Calculated properties

scalar-relativistic r2SCAN predicts that a neutral N atom interacting with a neutral Co atom in vacuum (lowest electronic state found) has an energy gap between the two lowest electronic configurations found at 1.1 Å of 0.01 eV, an energy gap between the two lowest electronic configurations found at 1.2 Å of 0.01 eV, an energy gap between the two lowest electronic configurations found at 1.3 Å of 0.03 eV and an energy gap between the two lowest electronic configurations found at 1.4 Å of 0.32 eV.
HSE06 ΔSCF on r2SCAN geometries predicts that an O atom (neighbours In at 2.05 Å (which has 4 O), In at 2.25 Å (6 O), In at 2.27 Å (6 O), Zn at 2.28 Å (4 O); 1.96 Å from the defect) at an O vacancy (charge +2; the missing O was bonded to 1 In and 3 Zn; nearest metals Zn at 1.9 Å, Zn at 2.1 Å, In at 2.2 Å, Zn at 2.5 Å and Zn at 3.6 Å) in amorphous In-Ga-Zn oxide (In:Ga:Zn = 1:1:4) (remark: not checked against measurements; a learned potential made the glass; without the cell's charged background, about 0.2 eV higher per unit of positive charge) has an O 1s core-level binding energy shift relative to the O average in the defect-free film of 0.47 eV.
r2SCAN+rVV10//rev-vdW-DF2 predicts that CH3C(CH2)OH* dissociation to CH3C(CH)OH* + H* at the (111) surface of iridium (remark: the same calculation in rev-vdW-DF2 missed its lab check) has a reaction barrier measured from the adsorbed reactant of 0.51 eV and an E_TS relative to the gas-phase reactant of -1.38 eV.
transition-state theory on r2SCAN+rVV10 predicts that the reaction [C2H5O]* + HfCl4 → Cl* + [C2H5O]HfCl3 at a full inhibitor layer of ethanol (bound by EtOH + OH* → C2H5O* + H2O; 5.6 per nm²), less one molecule per cell, on Cu2O(100) with 5.6 bridging OH/nm² (model of native copper oxide) (1.43 nm² cell, gas at 10 Pa) (remark: not checked against measurements; from a constrained structure, not a true saddle; in the adsorbed product the ligand only bridges to the surface; other bonds change too; with estimated vibrations) has a log10 of the site-normalized net reaction rate in s⁻¹ at 150 °C, with competing channels neglected of 2.5, a log10 of the site-normalized net reaction rate in s⁻¹ at 250 °C, with competing channels neglected of 1.9 and a log10 of the site-normalized net reaction rate in s⁻¹ at 350 °C, with competing channels neglected of 1.6.
r2SCAN predicts that an O atom (bonded to 1 In, 2 Ga and 1 Zn; to 2 Ga and 1 Zn without the defect; 2.73 Å from the defect) at an O vacancy holding one H (charge -1; as H on metal; the missing O was bonded to 2 In and 1 Ga; nearest metals Ga at 1.9 Å, In at 2.2 Å, In at 2.5 Å, In at 3.5 Å and In at 3.7 Å) in amorphous multicomponent oxide with In, Ga and Zn cations in a mole ratio of 3:1:1 (remark: not checked against measurements; a learned potential made the glass; it may ionize in a larger cell; metals trap two of the electrons, and in HSE06 such forms are almost never as stable as charge +1; without the cell's charged background, about 0.2 eV higher per unit of positive charge; with the core hole its sign may differ) has an initial-state O 1s core-level binding energy shift relative to the O average in the defect-free film of 0.40 eV and an initial-state oxygen 1s core-electron binding energy minus that of the same atom without the defect of -0.34 eV.
r2SCAN predicts that gallium oxide in C2/m (β-gallia-type structure, axes b < c < a, β = 104°, in shear on (100) along [00-1], other stresses relaxed) (remark: this method missed its lab check) has a theoretical strength in shear τ_th (first local maximum of the Cauchy stress) of 15.5 GPa and an ideal-strength-to-shear-modulus ratio of 0.183.
rev-vdW-DF2 predicts that Al(CH3CH(CH2)CH3)3 adsorbed on Al-terminated RuAl(100) precovered with 14.9 Al per nm² (1.61 nm² cell) (remark: an adsorbed state may be short-lived; the layer is metastable) has a Bader charge on the adsorbate (net) of -0.27 e, a ΔΦ_ads of 0.06 eV and an upper end of the adsorbate's harmonic vibrational spectrum of 3001 1/cm.
RPBE//rev-vdW-DF2 gives the reaction SiHBr2* → SiHBr* + Br* on Mo(111) (remark: a reactant or product has no intact minimum; further bonds break past the saddle) a reaction barrier measured from the adsorbed reactant of 0.15 eV.
r2SCAN + Kubo-Greenwood on PBEsol geometries gives Al randomly substituted for Ta in tantalum nitride in Fm-3m (12.0 per 100 lattice sites, or 24% of the Ta sites, atoms at rest, averaged over directions) (remark: not checked against measurements; the perfect host distorts too; part may come from the host's own distortion) a ρ_res of 139 uOhm cm and a ρ_res/c (c = defect concentration) of 12 μΩ cm per % of sites.
RPBE + transition-state theory with a kT/h prefactor gives Si dangling bond with two Si and one O back bonds near the interface of Si(001) with a HfO2/SiO2 stack (0.6 Å into the Si from interface 1, the upper (001) face of Si against SiO2, total charge 0, reaction: Si-H + H2O → Si-OH + H2) (remark: one path at one site in one model; not checked against measurements) a log10(k_f/s⁻¹) with zero-point energy correction at 125 °C of -26.3 and a log10(k_f/s⁻¹) with zero-point energy correction at 400 °C of -10.0.
PBEsol + defect scattering theory gives substitutional Cl (Cl_Cu) in the off-centre configuration in copper dialuminide in I4/mcm (remark: not checked against measurements) a direction-averaged residual resistivity per atomic percent in the dilute limit of 12.3 μΩ cm per at.%.
scalar-relativistic r2SCAN gives a neutral Mg atom interacting with a neutral S atom in vacuum (lowest electronic state found) an energy gap between the two lowest electronic configurations found at 0.125 Å of 0.72 eV, an energy gap between the two lowest electronic configurations found at 0.3 Å of 0.24 eV, an energy gap between the two lowest electronic configurations found at 0.4 Å of 0.67 eV, an energy gap between the two lowest electronic configurations found at 0.45 Å of 0.87 eV and an energy gap between the two lowest electronic configurations found at 2 Å of 0.83 eV.